Crystal & Symmetry & experiment & Method & Remark & Result \\
\hline
FeO$_{5}$Sr$_{4}$ & Immm, no. 71 & - & r²SCAN+U & - & theoretical least direct gap 1.89 eV \\
RbLi(O2)2 & I-42d & - & r2SCAN & the magnetic order is undecided & largest atomic moment 0.32 μB; magnetisation 0.27 T; lead of parallel spins over the best other order 0.0 meV per magnetic atom \\
distorted inverse spinel CuLiO$_{4}$V & - & - & r2SCAN & - & density 4.34 g/cm³; energy above competing phases 3 meV/atom; cohesive energy 5.10 eV/atom \\
Al$_{2}$InPt$_{2}$ & P$\bar{3}$m1, no. 164 & - & r2SCAN & - & net magnetic moment 0.00 μB/atom \\
Cr$_{3}$NaO$_{8}$ & C2/m, no. 12 & - & PBEsol+DMFT at 600 K, paramagnetic & - & largest instantaneous local moment along one axis by DMFT 3.00 μB; paramagnet's largest lasting local moment along one axis by DMFT 2.8 μB; gap of the paramagnet by DMFT 1.6 eV \\
FeO$_{6}$OsSr$_{2}$ & P$\bar{1}$, no. 2 & - & r2SCAN & - & formation energy -2.17 eV/atom \\
tetragonal La$_{3}$Ni$_{2}$O$_{7}$ & - & - & r²SCAN+U & - & formation energy -2.80 eV/atom \\
Au$_{4}$Pb$_{2}$S$_{3}$Se & C2, no. 5 & - & r²SCAN+rVV10 & - & energy above competing phases 29 meV/atom \\
NiPuCl6 & R-3 & - & r²SCAN+U & - & volume 24.9 Å³/atom \\
CaCrLi$_{2}$O$_{4}$ & I$\bar{4}$2m, no. 121 & - & r²SCAN+U & - & volume 10.8 Å³/atom \\
F$_{5}$Rb$_{2}$Sb & I4mm, no. 107 & - & r2SCAN & - & net magnetic moment 0.00 μB/atom \\
B$_{2}$BeO$_{4}$ & Cc, no. 9 & - & r2SCAN & - & shear modulus 175 GPa; Young's modulus 424 GPa \\
CrLiO$_{4}$Tc & Cmc2$_{1}$, no. 36 & - & r²SCAN+U & the magnetic order is undecided & lead of parallel spins over the best other order -113.8 meV per magnetic atom \\
F$_{6}$LiNb & P4$_{2}$/m, no. 84 & - & r2SCAN & - & bulk modulus 8 GPa \\
LiMgPdSn-type CoFeSbTi & - & - & r2SCAN & - & formation energy -0.25 eV/atom \\
hexagonal Rb3Sb & P63/mmc & Rb3Sb (cubic, Li3Bi type, Fm-3m): band gap = 1.0 eV (p-type) & HSEsol & - & theoretical band gap 0.60 eV \\
AlC$_{2}$LiO$_{6}$ & C2/c, no. 15 & - & r²SCAN+rVV10 & - & volume 9.0 Å³/atom \\
Ra$_{2}$SrTe$_{6}$ & I422, no. 97 & - & HSE06 & - & theoretical least direct gap 1.89 eV \\
ordered BaTe$_{0.5}$Se$_{1.5}$ & P2$_{1}$, no. 4 & - & r²SCAN+rVV10 & - & formation energy -1.57 eV/atom \\
FeGe$_{2}$Ti$_{5}$ & Cmcm, no. 63 & - & PBEsol & - & volume 15.2 Å³/atom \\
TiNbCN & R3m & - & r2SCAN & - & bulk modulus 293 GPa \\
Cl$_{3}$Cr$_{2}$O$_{3}$Sc & P2$_{1}$/m, no. 11 & - & r²SCAN+rVV10 & the magnetic order is undecided & largest atomic moment 2.45 μB; magnetisation 0.47 T \\
Cl$_{6}$Cs$_{2}$NaY & Fm$\bar{3}$m, no. 225 & - & PBE0 & - & theoretical least direct gap 7.32 eV; density 3.08 g/cm³; energy above competing phases -22 meV/atom \\
CsSbZn & P6$_{3}$/mmc, no. 194 & - & PBE & - & theoretical band gap 0.30 eV \\
Cl$_{5}$FTl$_{2}$V$_{2}$ & P4/mmm, no. 123 & - & r²SCAN+U & - & net magnetic moment 0.00 μB/atom \\
Al$_{2}$SiZr & I4/mmm, no. 139 & - & r2SCAN & - & formation energy -0.47 eV/atom \\
AgKTe$_{2}$Zn & I$\bar{4}$m2, no. 119 & - & HSE06 & - & theoretical least direct gap 1.70 eV \\
C$_{3}$O$_{2}$ & Cmc2$_{1}$, no. 36 & - & r²SCAN+rVV10 & - & formation energy -0.57 eV/atom \\
AuCsF$_{3}$ & I4/mmm, no. 139 & - & HSE06 & - & theoretical least direct gap 1.54 eV \\
orthorhombic Ga$_{2}$Se$_{3}$ & - & Ga2Se3 (α, sphalerite, F-43m): smallest direct gap = 2.1 eV & HSE06 & - & theoretical least direct gap 1.72 eV \\
AcVF6 & R-3 & - & r²SCAN+rVV10 & - & volume 12.5 Å³/atom \\
RhPtCd2H2 & P4/mmm & - & r2SCAN & - & shear modulus 43 GPa; Young's modulus 117 GPa \\